Formula, Space group, System, Method, Remark, ω_max(Γ) [cm^-1]
CaLa2Ir, R3m, at 2 GPa, PBEsol, without LO-TO splitting, 147
hcp Pd, P63/mmc, -, PBEsol, without LO-TO splitting, 224